Calculated properties

| crystal | theory | remark | result |
|---|---|---|---|
| interface of β-Al0.75Ga1.25O3 with β-Al0.5In0.25Ga1.25O3 on β-Al0.5In0.25Ga1.25O3(010) | a dielectric-dependent hybrid + SOC | this method failed a lab check: barrier for holes | valence band offset ΔEv (positive if lower in β-Al0.5In0.25Ga1.25O3) -0.071 eV |
| interface of LaAl0.75In0.25O3 with Sr0.5Ca0.5Hf0.5Ti0.5O3 on GdScO3(001) | a dielectric-dependent hybrid + SOC | - | valence band offset ΔEv (positive if lower in Sr0.5Ca0.5Hf0.5Ti0.5O3) 0.252 eV; calculated energy gap of LaAl0.75In0.25O3 6.245 eV; calculated energy gap of Sr0.5Ca0.5Hf0.5Ti0.5O3 4.823 eV |
| interface of Cd0.5625Mg0.4375S with Al0.1875Ga0.8125As0.75P0.25 on Ge(110) | HSE06 + SOC | - | valence band offset ΔEv (positive if lower in Al0.1875Ga0.8125As0.75P0.25) -1.689 eV; calculated energy gap of Cd0.5625Mg0.4375S 2.959 eV; calculated energy gap of Al0.1875Ga0.8125As0.75P0.25 1.697 eV |
| interface of Ba0.5Pb0.5TiO3 with sodium tantalate on SrTiO3(001) | a dielectric-dependent hybrid + SOC | - | valence band offset ΔEv (positive if lower in NaTaO3) 1.387 eV; calculated energy gap of Ba0.5Pb0.5TiO3 2.465 eV; calculated energy gap of NaTaO3 4.452 eV |
| interface of lead titanate with SrHf0.75Ge0.25O3 on SrTiO3(001) | a dielectric-dependent hybrid + SOC | - | valence band offset ΔEv (positive if lower in SrHf0.75Ge0.25O3) 1.329 eV; calculated energy gap of PbTiO3 2.410 eV; calculated energy gap of SrHf0.75Ge0.25O3 6.415 eV |
| In0.25Ga0.75P0.1875Sb0.8125/In0.9375Ga0.0625P0.3125Sb0.6875 on Al0.9375Ga0.0625Sb(001) | HSE06 + SOC | - | valence band offset ΔEv (positive if lower in In0.9375Ga0.0625P0.3125Sb0.6875) -0.014 eV; calculated energy gap of In0.25Ga0.75P0.1875Sb0.8125 0.368 eV |
| interface of Hg0.0625Cd0.5Mg0.4375S0.125Se0.75Te0.125 with In0.0625Ga0.9375As0.6875Sb0.3125 on GaAs0.375Sb0.625(110) | HSE06 + SOC | - | valence band offset ΔEv (positive if lower in In0.0625Ga0.9375As0.6875Sb0.3125) -1.262 eV; calculated energy gap of Hg0.0625Cd0.5Mg0.4375S0.125Se0.75Te0.125 1.841 eV; calculated energy gap of In0.0625Ga0.9375As0.6875Sb0.3125 0.392 eV |
| interface of La0.5Y0.5ScO3 with Sr0.5Pb0.5TiO3 on Sr0.5Pb0.5TiO3(001) | a dielectric-dependent hybrid + SOC | - | valence band offset ΔEv (positive if lower in Sr0.5Pb0.5TiO3) -0.992 eV; calculated energy gap of La0.5Y0.5ScO3 6.364 eV; calculated energy gap of Sr0.5Pb0.5TiO3 2.560 eV |
| interface of La0.5Y0.5Ga0.25In0.75O3 with lanthanum scandate on La0.5Y0.5Ga0.25In0.75O3(001) | a dielectric-dependent hybrid + SOC | - | valence band offset ΔEv (positive if lower in LaScO3) 0.128 eV; calculated energy gap of La0.5Y0.5Ga0.25In0.75O3 4.940 eV; calculated energy gap of LaScO3 6.186 eV |
| interface of silver niobate with KNb0.5Sb0.5O3 on SrTiO3(001) | a dielectric-dependent hybrid + SOC | - | valence band offset ΔEv (positive if lower in KNb0.5Sb0.5O3) 1.383 eV; calculated energy gap of AgNbO3 2.178 eV; calculated energy gap of KNb0.5Sb0.5O3 4.954 eV |
| β-In0.25Ga1.75O3/β-Al1.25Ga0.75O3 on β-Ga2O3(010) | a dielectric-dependent hybrid + SOC | this method failed a lab check: barrier for holes | valence band offset ΔEv (positive if lower in β-Al1.25Ga0.75O3) 0.032 eV |
| interface of In0.3125Ga0.6875As0.375Sb0.625 with In0.8125Ga0.1875As0.375Sb0.625 on AlSb(110) | HSE06 + SOC | - | valence band offset ΔEv (positive if lower in In0.8125Ga0.1875As0.375Sb0.625) -0.063 eV; calculated energy gap of In0.3125Ga0.6875As0.375Sb0.625 0.115 eV |
| interface of β-AlGaO3 with β-Al1.5In0.5O3 on β-AlGaO3(010) | a dielectric-dependent hybrid + SOC | this method failed a lab check: barrier for holes | valence band offset ΔEv (positive if lower in β-Al1.5In0.5O3) 0.237 eV |
| SrZr0.75Ti0.25O3/PbHfO3 on LaInO3(001) | a dielectric-dependent hybrid + SOC | - | valence band offset ΔEv (positive if lower in PbHfO3) -0.913 eV; calculated energy gap of SrZr0.75Ti0.25O3 4.617 eV; calculated energy gap of PbHfO3 3.333 eV |
| interface of Al0.75Ga0.25N with Al0.4375Ga0.5625N on GaN(0001) | HSE06 + SOC | this method failed a lab check: barrier for holes | valence band offset ΔEv (positive if lower in Al0.4375Ga0.5625N) -0.133 eV |
| interface of Si0.03125Ge0.96875 with AlP0.5625Sb0.4375 on MgS0.9375Se0.0625(110) | HSE06 + SOC | - | valence band offset ΔEv (positive if lower in AlP0.5625Sb0.4375) 0.751 eV; calculated energy gap of Si0.03125Ge0.96875 0.674 eV; calculated energy gap of AlP0.5625Sb0.4375 1.206 eV |
| interface of La0.5Y0.5AlO3 with BiAlO3 on BiAlO3(001) | a dielectric-dependent hybrid + SOC | - | valence band offset ΔEv (positive if lower in BiAlO3) -1.265 eV; calculated energy gap of La0.5Y0.5AlO3 6.631 eV; calculated energy gap of BiAlO3 2.973 eV |
| interface of β-AlIn0.5Ga0.5O3 with β-Al0.25In0.25Ga1.5O3 on β-Ga2O3(010) | a dielectric-dependent hybrid + SOC | this method failed a lab check: barrier for holes | valence band offset ΔEv (positive if lower in β-Al0.25In0.25Ga1.5O3) -0.078 eV |
| ZnS0.375Te0.625/InP on InP(110) | HSE06 + SOC | - | valence band offset ΔEv (positive if lower in InP) 0.118 eV; calculated energy gap of ZnS0.375Te0.625 1.790 eV; calculated energy gap of InP 1.384 eV |
| interface of La0.5Bi0.5ScO3 with PbSn0.25Ti0.75O3 on PbSn0.25Ti0.75O3(001) | a dielectric-dependent hybrid + SOC | - | valence band offset ΔEv (positive if lower in PbSn0.25Ti0.75O3) -0.054 eV; calculated energy gap of La0.5Bi0.5ScO3 3.793 eV; calculated energy gap of PbSn0.25Ti0.75O3 2.601 eV |
| interface of indium antimonide with Hg0.4375Mg0.5625Te on InSb(110) | HSE06 + SOC | - | valence band offset ΔEv (positive if lower in Hg0.4375Mg0.5625Te) 0.797 eV; calculated energy gap of InSb 0.077 eV; calculated energy gap of Hg0.4375Mg0.5625Te 1.295 eV |
| interface of K0.5Na0.5Ta0.25Sb0.75O3 with potassium metaantimonate on K0.5Na0.5Ta0.25Sb0.75O3(001) | a dielectric-dependent hybrid + SOC | - | valence band offset ΔEv (positive if lower in KSbO3) -0.215 eV; calculated energy gap of K0.5Na0.5Ta0.25Sb0.75O3 3.942 eV; calculated energy gap of KSbO3 1.374 eV |
| interface of potassium niobate with calcium stannate on KNbO3(001) | a dielectric-dependent hybrid + SOC | - | valence band offset ΔEv (positive if lower in CaSnO3) 0.805 eV; calculated energy gap of KNbO3 2.889 eV; calculated energy gap of CaSnO3 4.792 eV |
| interface of Si0.0625Ge0.9375 with Hg0.125Zn0.875Se on Ge(110) | HSE06 + SOC | - | valence band offset ΔEv (positive if lower in Hg0.125Zn0.875Se) 1.201 eV; calculated energy gap of Si0.0625Ge0.9375 0.740 eV; calculated energy gap of Hg0.125Zn0.875Se 1.851 eV |